Computed values

bare Rh(111), surface Rh atom (bonded to H and 9 Rh; level with the adsorbate-free surface's top heavy atom; one of 6 alike) beside reacted SiH3(NEt2) (split into C4H10NSi (on Rh) and 3 × H (on Rh)), coverage 1.01 per nm² / r2SCAN on r2SCAN+rVV10 geometries (remark: other products may be lower) / ground-state QTAIM charge of Rh -0.01 e / Bader charge of Rh with the core hole (hole charge included) -0.13 e
rock-salt magnesia, B replacing Mg next to a Mg monovacancy (BMg–VMg), Cs geometry, charge q = -1 / HSE06 at r2SCAN's lattice / average distance between the defect B atom and 2 neighboring O atoms 1.383 angstrom
hydroxylated (101) face of α-cristobalite SiO₂ with 4.9 OH nm⁻² present as single silanols, band of the bend of CH bonded to two C and Ir (mixed with the rock of CH2 bonded to two C; the 7th highest in wavenumber of 8 such; one mode per cell) at the reacting site after the step O-H* + Ir(EtCp)(cod) → O-Ir(cod)* + EtCpH (cod = 1,5-cyclooctadiene), cell covering 1.6 square nanometres / r2SCAN+rVV10 (remark: not checked against measurements; the product may have lower forms) / out-of-plane IR intensity per cell 2.2 km/mol
surface-hydroxylated bixbyite-structured In₂O₃(111) bearing 3.4 bridge-bonded OH per nm², Cl atom (bonded to In of the surface; accepting an H bond from O) of reacted HCl (split into Cl (on In) and H (on O)), adsorbate coverage of 0.56 per nm² / PBEsol ΔSCF on r2SCAN+rVV10 geometries (remark: not checked against measurements; other products may be lower) / Cl 2p3/2 core-level shift (CLS) from the line of Cl bound to H in gas-phase HCl -4.52 eV
baddeleyite-type hafnium dioxide, Se replacing O (SeO), charge -1, spin 1/2, on the O site with 3 Hf at a mean 2.08 Å, about C1 symmetry, nucleus: Hf with 7 O at 2.05 to 2.27 Å, 3.09 Å from the atom with the most spin / r2SCAN on HSE06 geometries / net spin within the atom's Voronoi cell 0.168 electrons
a-GaZnO (Ga:Zn = 5:1), O atom (neighbours Ga at 1.94 Å (which has 3 O), Zn at 2.01 Å (4 O), Ga at 2.03 Å (4 O), Ga at 2.05 Å (5 O); 2.3 Å from the defect) at an O vacancy (charge 0; the missing O was bonded to 3 Ga; nearest metals Ga at 1.5 Å, Ga at 1.6 Å, Ga at 2.1 Å, Ga at 3.6 Å and Ga at 3.7 Å) / r2SCAN with a full core hole (remark: such values missed their lab check; a learned potential made the glass) / O K-edge absorption onset shift relative to the same atom without the defect -0.45 eV / E_centroid(with defect) − E_centroid(without defect) for the same atom's O K-edge absorption -0.23 eV
hydroxyl-covered anatase TiO₂(001) with a terminal OH density of 4.7 × 10¹⁴ cm⁻², C atom (in C6H15O3Ti; bonded to 3 H and C; one of 3 alike) of the adsorbed product of the step O-H* + Ti(OEt)4 → O-Ti(OEt)3* + EtOH, adsorbate coverage of 0.78 per nm² / r2SCAN ΔSCF on r2SCAN+rVV10 geometries (remark: its lab check passed, but had no case like this; the real surface's full reconstruction is left out; the product may have lower forms) / E_B(C 1s) (adsorbate-free surface E_vac = 0, calibrated to one experimental line) 290.25 eV
zinc-blende GaAs (space group F-43m), interstitial Ni, in the lowest form on its migration path / DFT-PBEsol (remark: the same calculation in r2SCAN missed its lab check) / Ω_rel at q = 0 7.1 Å^3
reaction H₂* → 2 H* on Al-terminated Al₃Ta(110) precovered with 17.2 Al per nm², 1.4 nm² of surface per periodic cell / harmonic transition-state theory on optB88-vdW//rev-vdW-DF2 (remark: the same calculation in rev-vdW-DF2 missed its lab check on clean surfaces' barriers) / log10 of the reverse rate constant in s⁻¹ at 300 °C, per site at unit coverages 4.6 / common logarithm of the reaction probability per molecule striking the surface from the gas at 300 °C -10.4
gaseous Pt(OH)(acac), name: (acetylacetonato)(hydroxo)platinum / B2GP-PLYP-D3(BJ)//ωB97X-D3(BJ) (remark: not checked against measurements; spin-contaminated) / anion vertical electron detachment energy (VEDE) 2.47 eV
the reaction SiH2I2* → SiH2I* + I* on Si-terminated tetragonal MoSi2(112) precovered with 19.4 Mo per nm², 1.24 nm² cell / r2SCAN+rVV10//rev-vdW-DF2 (remark: the same calculation in rev-vdW-DF2 missed its lab check on clean surfaces' barriers; the path may rise further; only an estimate, as no saddle converged; a reactant or product has no intact minimum; further bonds break past the saddle) / apparent activation barrier, referenced to the gas-phase reactant -1.65 eV
(2×2)-O/Ru(0001), 0.25 ML in hcp hollow sites, band of the antisymmetric Ru-O stretch of O bonded to C and three Ru (one mode per cell) at the reacting site after the step MeOH → OMe* + H* (MeOH dissociates at a bond to H), cell covering 1.0 square nanometres / rev-vdW-DF2 (remark: not checked against measurements; the product may have lower forms) / out-of-plane IR intensity per cell 0.2 km/mol
substitutional Br at a top-layer Si site of Co/Si-terminated CoSi₂(110), relaxed Br position: off-site / r2SCAN+rVV10 on rescaled rev-vdW-DF2 geometries (remark: the same calculation in rev-vdW-DF2 missed its lab check on pure metals) / energy to replace one silicon atom with bromine, referred to gaseous HBr less half a molecule of H₂ and to solid silicon 0.00 eV / ΔE_seg (this site minus the equivalent site at 3.8 Å depth) -3.70 eV
MoP (molybdenum monophosphide) (space group P-6m2), N bound to the P vacancy, N coordinated by 6 Mo, vacancy formation energy included, N referenced to N₂ gas and removed P to elemental P / DFT-r2SCAN (remark: not checked against measurements) / solution energy without ZPE correction 2.15 eV / E_sol (with ZPE) 2.13 eV
adlayer of Cp on Al/Cu-terminated η2-CuAl(001) (axes b < c < a), 1.23 nm² of surface per periodic cell / rev-vdW-DF2 (remark: not checked against measurements) / adlayer formation energy per adsorbate at 0.8/nm², with gaseous CH₄ and H₂ as reference states 4.78 eV / adlayer formation energy per adsorbate at 1.6/nm², with gaseous CH₄ and H₂ as reference states 4.86 eV / adlayer formation energy per adsorbate at 2.4/nm², with gaseous CH₄ and H₂ as reference states 4.87 eV / adlayer formation energy per adsorbate at 3.2/nm², with gaseous CH₄ and H₂ as reference states 5.03 eV / adlayer formation energy per adsorbate at 4.1/nm², with gaseous CH₄ and H₂ as reference states 5.35 eV / adlayer formation energy per adsorbate at 4.9/nm², with gaseous CH₄ and H₂ as reference states 5.59 eV
the reactant complex of the gas-phase abstraction ScCp2Cl + CH3 → ScCp2 + CH3Cl, doublet / ωB97M-V//ωB97X-D3(BJ) (remark: not checked against measurements) / enthalpy change from the free reactants at 298 K -19.3 kJ mol⁻¹
beta-gallia (space group C2/m), F replacing O next to Li replacing Ga (FO–LiGa), charge +1, spin 1, on the Ga site with 4 O at a mean 1.84 Å and the O site with 3 Ga at a mean 1.91 Å, about Cs symmetry, nucleus: O with 3 Ga at 1.85 to 2.00 Å, 2.48 Å from the atom with the most spin, mean of 2 alike / DFT-HSE06 / isotropic hyperfine interaction with the oxygen-17 nucleus -18.3 MHz / ¹⁷O dipolar hyperfine coupling T (A∥ = a_iso + 2T) -12.4 MHz / e²qQ/h for ¹⁷O 3.18 MHz / asymmetry parameter η 0.11 / net spin within the atom's Voronoi cell 0.140 electrons / N_s↑ − N_s↓ in the atom's PAW sphere 0.005 electrons
a-InGaO (In:Ga = 2:1), In atom (bonded to 4 O; to 5 O without the defect; 3.47 Å from the defect) at interstitial H (charge -1; as H on metal; nearest metals In at 1.8 Å, In at 2.0 Å, Ga at 2.7 Å, In at 3.5 Å and In at 3.6 Å) / DFT-r2SCAN (remark: not checked against measurements; a learned potential made the glass; usually not the lowest form at this charge; includes a lasting rearrangement of the glass; without the cell's charged background, about 0.2 eV higher per unit of positive charge; with the core hole its sign may differ) / initial-state ΔBE(In 1s) vs. the In mean in the defect-free film 0.60 eV / In 1s BE shift (initial state only, same atom, defective minus pristine) 0.56 eV
inward diffusion of B at the Cu(110) surface, 1.8 B atoms/nm², from its most stable site on the surface to that up to 2.15 Å deep / r2SCAN+rVV10 + harmonic transition-state theory on rescaled rev-vdW-DF2 geometries and vibrations (remark: not checked against measurements; the saddle leads to a state with a displaced host atom) / common logarithm of the first-order rate constant (s⁻¹) at 200 °C 9.8 / common logarithm of the first-order rate constant (s⁻¹) at 300 °C 10.4 / common logarithm of the first-order rate constant (s⁻¹) at 400 °C 10.8
reaction Si₃H₈* + F* → SiH₃SiH₂SiH₂* + HF* on Si-terminated tetragonal WSi₂(112) precovered with 14.5 F per nm², 1.24 nm² of surface per periodic cell / harmonic transition-state theory on rev-vdW-DF2 (remark: this method missed its lab check on clean surfaces' barriers; the surface itself rearranges; the layer rearranges into a lower form than its reference; the layer rearranges into a higher form than its reference, and a lower one may exist; the layer has a lower arrangement that the search missed; may include a further rebuilding of the surface) / log10 of the reverse rate constant in s⁻¹ at 300 °C, per site at unit coverages -3.4
hydroxylated α-Al₂O₃(0001), with 15.3 bridging OH per nm², reaction O-H* + GeH4 → O-GeH3* + H2 (first ligand exchange), calculated in a cell of 1.37 square nanometers / transition-state theory on HSE06-D3(BJ)//r2SCAN+rVV10 (remark: r2SCAN+rVV10 missed its lab check on barriers) / lg(k/s⁻¹) for passage over the barrier from the adsorbed state at 300 °C -6.8 / lg(k/s⁻¹) for passage over the barrier from the adsorbed state at 400 °C -4.2
a-GaZnO (Ga:Zn = 1:2), O atom (neighbours Ga at 1.91 Å (which has 4 O), Zn at 2.01 Å (3 O), Zn at 2.01 Å (4 O), Zn at 2.01 Å (4 O); 2.94 Å from the defect) at an O vacancy holding one H (charge +1; as H on metal; the missing O was bonded to 1 Ga and 3 Zn; nearest metals Zn at 1.7 Å, Zn at 2.3 Å, Zn at 2.5 Å, Zn at 2.6 Å and Ga at 3.3 Å) / DFT-r2SCAN (remark: not checked against measurements; a learned potential made the glass; includes a lasting rearrangement of the glass; without the cell's charged background, about 0.2 eV higher per unit of positive charge; with the core hole its sign may differ) / initial-state ΔBE(O 1s) vs. the O mean in the defect-free film 0.41 eV / O 1s BE shift (initial state only, same atom, defective minus pristine) 1.07 eV
InGaZnO₄ (indium gallium zinc oxide) (space group P2/m), Al replacing Ga next to F in an interstitial position (Al_Ga–Fᵢ), cation-ordered structure, total magnetic moment 2 μB for q = +1 and 1 μB for q = 0 / HISS + one-dimensional multiphonon theory with HSE06 coupling (remark: the same atoms are lower as another defect; from an extrapolated curve; such values missed their lab check badly, and real capture can be far faster) / direct multiphonon hole capture cross-section at room temperature, charge state 0 3.8e-16 cm²
CoCp2 adsorbed on Co/Si-terminated CoSi(100) precovered with 3.8 I per nm², 1.56 nm² of surface per periodic cell / rev-vdW-DF2 (remark: the search may have missed a lower arrangement of the layer) / sum of net atomic Bader charges over the adsorbate 0.51 e / adsorbate-induced work function change -1.05 eV / wavenumber of the stiffest harmonic adsorbate mode 3157 1/cm